DFT results

Formula; Space group; System; Functional; Remark; Result
Sr2Pd2TeSeO12; C2, monoclinic; -; HSE03; -; calculated energy gap 3.21 eV
LaYO3; R-3, rhombohedral; +1.5% biaxial strain in the (11-20) plane; HSE06+BSE; doubtful; "lowest direct exciton binding energy 0.660 eV; photon energy of the first optically allowed exciton resonance 5.234 eV; index of refraction at 589 nm (excitons included) 2.076"
Ga2ScAlO6; C2/m, monoclinic; -; CAM-B3LYP; -; volume 10.1 A^3/atom
VCr2InB4; Pmmm, orthorhombic; -; r²SCAN; -; DOS near E_F (about ±0.2 eV) 0.487 states/eV per atom
CsCuAs; C2/m, monoclinic; -1.5% biaxial strain in the (100) plane; PBEsol; doubtful: the k-mesh, or the interpolation on it, may be too coarse; "energy relative to the unstrained structure 2.690 meV atom⁻¹; mean in-plane stress (negative in compression) -0.870 GPa"
Sr2AlNbO6; Fm-3m, cubic; +0.75% biaxial strain in the (111) plane; r²SCAN; -; calculated energy gap 3.43 eV
Ca2Rh3P; R-3m; -; r²SCAN; -; DOS near E_F (about ±0.2 eV) 0.461 states/eV per atom
Ti2TaCu; I4/mmm, tetragonal; -; PBEsol; -; DOS near E_F (about ±0.2 eV) 0.879 states/eV per atom